(100) surface of Si0.5Ge0.5 in the 2×1 reconstruction with one H at each end of every dimer, etch step F2(g) → 2 F (together on its neighbour Si), with the surface's Si-Si and Si-Ge parted, and Si-Ge formed (the first reaction of F2 near the Si-Si back bond of (*Ge)(*GeH)(*Si)SiH), near the site: one Si that starts bonded to Si at 2.36, Si at 2.36, Si at 2.39 and Ge at 2.41 Å, 1.22 nm² cell; HSE06-D3(BJ)//r²SCAN+rVV10 (remark: its k-points omit Γ, so the gap may be too wide; one random arrangement of the alloy); calculated E_g of the thin slab before reaction, surface states included: 2.07 eV; vacuum-referenced highest occupied eigenvalue of the slab prior to the step: -5.27 eV; energy of the lowest unoccupied state of the initial slab, referenced to vacuum: -3.20 eV; calculated bandgap of the thin slab with surface states in the adsorbed-product configuration: 2.01 eV
(101) face of α-cristobalite (SiO2) bearing 4.9 single silanols (≡Si–OH) per square nanometre, reaction O-Si(SiCl3)Cl2* + glycol → O-Si(SiCl3)Cl(OCH2CH2OH)* + HCl (co-reactant's ligand exchange; following O-H* + Si2Cl6 → O-Si(SiCl3)Cl2* + HCl; the grafted Si is bonded to one O of the surface; SiCl3 = trichlorosilyl), slab area 1.63 nm² per cell; r²SCAN+rVV10; calculated thin-slab E_g including surface states prior to reaction: 6.02 eV; calculated E_gap (thin slab, incl. surface states, TS): 5.51 eV
OH-terminated amorphous Ta2O5 (4.7 OH nm⁻²), etch step *Ta + *OH + HI(g) → *Ta-I + H2O(g) (HI turning OH into H2O), one Ta whose initial Ta–O distances are 1.86, 1.90, 1.93, 1.97, 2.16, 2.17 Å, in a 1.27 nm² cell; HSE06-D3(BJ)//r²SCAN+rVV10 (remark: one patch of a glass that a learned potential made; the surface is metastable, as it has a lower form); calculated E_g of the thin slab before reaction, surface states included: 4.80 eV; vacuum-referenced highest occupied eigenvalue of the slab prior to the step: -7.42 eV; energy of the lowest unoccupied state of the initial slab, referenced to vacuum: -2.62 eV; calculated thin-slab band gap including surface states after the reaction step and removal of any gaseous product: 3.92 eV; slab HOMO energy vs. vacuum after reaction, with any gas-phase product removed: -7.21 eV; lowest unoccupied orbital energy ε_LUMO of the slab relative to E_vac (post-step, any volatile product removed): -3.29 eV
Ge(111), with one H on each top Ge atom, etch step (*Ge)3GeH + Br(g) → (*Ge)3Ge• + HBr(g) (Br• taking H), 1.25 nm² cell; HSE06-D3(BJ)//r²SCAN+rVV10 (remark: its k-points omit Γ, so the gap may be too wide); calculated E_g of the thin slab before reaction, surface states included: 1.82 eV; vacuum-referenced highest occupied eigenvalue of the slab prior to the step: -4.87 eV; energy of the lowest unoccupied state of the initial slab, referenced to vacuum: -3.05 eV; calculated thin-slab band gap including surface states after the reaction step and removal of any gaseous product: 0.92 eV; slab HOMO energy vs. vacuum after reaction, with any gas-phase product removed: -4.88 eV; lowest unoccupied orbital energy ε_LUMO of the slab relative to E_vac (post-step, any volatile product removed): -3.96 eV
OH/H-terminated Si(100)-(2×1) (one of each per dimer, all OH on the same side of the dimer row), reaction O-H* + ZrCp(NMe2)3 → O-Zr(C5H5)(NMe2)2* + HNMe2 (first ligand exchange), slab area 1.18 nm² per cell; HSE06-D3(BJ)//r²SCAN+rVV10 (remark: its k-points omit Γ, so the gap may be too wide); calculated thin-slab E_g including surface states prior to reaction: 1.99 eV; position of the slab's highest filled level on the vacuum scale prior to the reaction step: -5.25 eV; E_LUMO of the slab vs. vacuum (before the step): -3.26 eV; calculated thin-slab band gap including surface states after the reaction and removal of any gaseous product: 1.98 eV; energy of the slab's highest occupied state with respect to vacuum after reaction and desorption of any gaseous byproduct: -4.76 eV; lowest unoccupied eigenvalue of the final-state slab (E_vac = 0, any gas-phase product removed): -2.78 eV
NH2/NH-terminated β-Si3N4(0001) (6.0 and 6.0 nm⁻², respectively), reaction N-Ti(NMe2)3* + NH3 + NH3 → N-Ti(NH2)(NMe2)2* + HNMe2 + NH3 (co-reactant's ligand exchange; following N-H* + Ti(NMe2)4 → N-Ti(NMe2)3* + HNMe2; the grafted Ti is bonded to one NH of the surface), slab area 1.50 nm² per cell; HSE06-D3(BJ)//r²SCAN+rVV10; calculated thin-slab E_g including surface states prior to reaction: 3.93 eV; position of the slab's highest filled level on the vacuum scale prior to the reaction step: -4.83 eV; E_LUMO of the slab vs. vacuum (before the step): -0.89 eV; calculated thin-slab band gap including surface states after the reaction and removal of any gaseous product: 4.12 eV; energy of the slab's highest occupied state with respect to vacuum after reaction and desorption of any gaseous byproduct: -4.89 eV; lowest unoccupied eigenvalue of the final-state slab (E_vac = 0, any gas-phase product removed): -0.77 eV
bare α-Al2O3(1-102), etch step PF3(g) → F (on 1 Al) + PF2 (on 2 Al and 1 O) (PF3 breaking its P-F bond), 1.22 nm² cell; HSE06-D3(BJ)//r²SCAN+rVV10; calculated E_g of the thin slab before reaction, surface states included: 5.74 eV; vacuum-referenced highest occupied eigenvalue of the slab prior to the step: -7.38 eV; energy of the lowest unoccupied state of the initial slab, referenced to vacuum: -1.64 eV; calculated bandgap of the thin slab with surface states in the adsorbed-product configuration: 5.38 eV
amorphous Si2N2O surface with 1.7 NH2/nm², 3.4 OH/nm² and 3.4 NH/nm², etch step (*N)(*O)2Si(NH2) + HCl(g) → (*O)2SiCl(NH2) + *NH (HCl breaking the Si-N back bond), 1.18 nm² slab cell, reaction at the Si with starting bonds of 1.63 and 1.64 Å to O and 1.71 and 1.72 Å to N, of which the 1.72 Å one is cleaved; r²SCAN+rVV10 (remark: its edge-sharing tetrahedra may be unusually reactive; one patch of a glass that a learned potential made; one site of one small amorphous model; the surface is metastable, as it has a lower form); calculated bandgap of the thin slab with surface states in the adsorbed-product configuration: 4.43 eV
bare MgO(100), etch step SOCl2(g) → Cl (on 1 Mg) + SOCl (on 2 Mg and 1 O), with the surface's Mg-O parted (SOCl2 breaking its S-Cl bond), 1.41 nm² cell; HSE06-D3(BJ)//r²SCAN+rVV10; calculated E_g of the thin slab before reaction, surface states included: 4.87 eV; vacuum-referenced highest occupied eigenvalue of the slab prior to the step: -6.11 eV; energy of the lowest unoccupied state of the initial slab, referenced to vacuum: -1.24 eV; calculated electronic gap of the thin slab model at the TS geometry, counting surface states: 2.77 eV; calculated bandgap of the thin slab with surface states in the adsorbed-product configuration: 3.39 eV
fluorinated ZnO(10-10) (wurtzite) with an F coverage of 11.9 nm⁻², etch step HBr(g) → Br (on 2 Zn) + H (on 1 O), with the surface's O-Zn formed, and F-Zn and O-Zn parted (HBr splitting its H-Br bond, starting over Zn and O), supercell cross-section 1.34 nm²; r²SCAN+rVV10 (remark: the surface is metastable, as it has a lower form); calculated E_g of the thin slab before reaction, surface states included: 1.75 eV; calculated bandgap of the thin slab with surface states in the adsorbed-product configuration: 1.71 eV
4H-SiC(0001), with one H on each top Si atom, etch step (*C)3Si• + SF6(g) → (*C)3SiF + SF5(g) (the dangling bond taking F from SF6), 0.98 nm² cell; HSE06-D3(BJ)//r²SCAN+rVV10 (remark: on the hexagonally stacked one of this polytype's two terraces); calculated E_g of the thin slab before reaction, surface states included: 2.21 eV; vacuum-referenced highest occupied eigenvalue of the slab prior to the step: -5.63 eV; energy of the lowest unoccupied state of the initial slab, referenced to vacuum: -3.42 eV; calculated electronic gap of the thin slab model at the TS geometry, counting surface states: 1.52 eV; calculated thin-slab band gap including surface states after the reaction step and removal of any gaseous product: 3.42 eV; slab HOMO energy vs. vacuum after reaction, with any gas-phase product removed: -6.71 eV
AlN(10-10), with one OH on each top Al and one H on each top N, etch step *Al + *NH + HCl(g) + H2O(g) → *Al-Cl + *NH-H + H2O(g) (HCl splitting its H-Cl bond over Al and NH, with H2O as the proton's relay), 0.93 nm² cell; r²SCAN+rVV10 (remark: the surface is metastable, as it has a lower form); calculated E_g of the thin slab before reaction, surface states included: 5.09 eV; calculated thin-slab band gap including surface states after the reaction step and removal of any gaseous product: 4.81 eV
clean (110) facet of In0.5Ga0.5As, etch step HF(g) → F (on 1 Ga) + H (on 1 As) (HF splitting its H-F bond, starting over Ga and As), supercell cross-section 1.46 nm²; HSE06-D3(BJ)//r²SCAN+rVV10 (remark: its k-points omit Γ, so the gap may be too wide; the alloy is an ordered stand-in); calculated E_g of the thin slab before reaction, surface states included: 1.97 eV; vacuum-referenced highest occupied eigenvalue of the slab prior to the step: -5.54 eV; energy of the lowest unoccupied state of the initial slab, referenced to vacuum: -3.57 eV; calculated electronic gap of the thin slab model at the TS geometry, counting surface states: 1.99 eV; calculated bandgap of the thin slab with surface states in the adsorbed-product configuration: 1.98 eV
bare bixbyite In2O3(111), etch step *OH + *OH → *O + H2O(g) (H2O forming from OH and a neighbouring OH; once the site has reacted with 2 HCl), 1.78 nm² cell; HSE06-D3(BJ)//r²SCAN+rVV10 (remark: the initial surface may have a lower form); calculated E_g of the thin slab before reaction, surface states included: 2.39 eV; vacuum-referenced highest occupied eigenvalue of the slab prior to the step: -7.17 eV; energy of the lowest unoccupied state of the initial slab, referenced to vacuum: -4.79 eV
clean GaP(110), reaction As (adatom) + P (top layer) → As (top layer) + P (adatom) (incorporation of an adatom), 1.25 nm² cell; HSE06-D3(BJ)//r²SCAN+rVV10 (remark: its k-points omit Γ, so the gap may be too wide); calculated gap of the thin slab with its surface states (with As as an adatom): 1.44 eV; highest occupied level of the slab (with As as an adatom, relative to vacuum): -5.83 eV; lowest unoccupied level of the slab (with As as an adatom, relative to vacuum): -4.38 eV; calculated gap of the thin slab with its surface states (with As in the top layer, and the P atom that it displaced as an adatom nearby): 1.43 eV; highest occupied level of the slab (with As in the top layer, and the P atom that it displaced as an adatom nearby, relative to vacuum): -5.90 eV; lowest unoccupied level of the slab (with As in the top layer, and the P atom that it displaced as an adatom nearby, relative to vacuum): -4.47 eV
pristine (110) facet of rutile-phase GeO2, etch step *GeBr3 + HBr(g) → *GeBr3-Br + H (on 1 O) (HBr splitting its H-Br bond; once the site has reacted with 3 HBr), supercell cross-section 1.07 nm²; HSE06-D3(BJ)//r²SCAN+rVV10 (remark: sensitive to the slab's thickness); calculated E_g of the thin slab before reaction, surface states included: 3.09 eV; vacuum-referenced highest occupied eigenvalue of the slab prior to the step: -8.18 eV; energy of the lowest unoccupied state of the initial slab, referenced to vacuum: -5.10 eV
H-covered AlN(0001), neutral Sb atom on N's site, H on three top atoms in four, 1.00 nm² cell; HSE06-D3(BJ)//r²SCAN+rVV10 (remark: includes a rearrangement of the surface; its k-points omit Γ, so the gap may be too wide); calculated slab band gap including surface states, with Sb in the sixth atomic layer: 4.12 eV; highest occupied level of the slab (with Sb in the sixth atomic layer, relative to vacuum): -8.12 eV; lowest unoccupied level of the slab (with Sb in the sixth atomic layer, relative to vacuum): -4.00 eV
hexagonal La2O3(0001) surface, bare, etch step *OH + *OH → *O + H2O(g) (H2O forming from OH and a neighbouring OH; once the site has reacted with 2 HF), supercell cross-section 1.20 nm²; HSE06-D3(BJ)//r²SCAN+rVV10 (remark: the initial surface may have a lower form); calculated E_g of the thin slab before reaction, surface states included: 5.06 eV; vacuum-referenced highest occupied eigenvalue of the slab prior to the step: -6.13 eV; energy of the lowest unoccupied state of the initial slab, referenced to vacuum: -1.07 eV
GaN(10-10), with one NH2 on each top Ga and one H on each top N, reaction N-H* + WF6 → N-WF5* + HF (first ligand exchange), 0.99 nm² cell; r²SCAN+rVV10 (remark: other bonds change too); calculated E_gap (thin slab, incl. surface states, TS): 2.59 eV; calculated thin-slab band gap including surface states after the reaction and removal of any gaseous product: 2.59 eV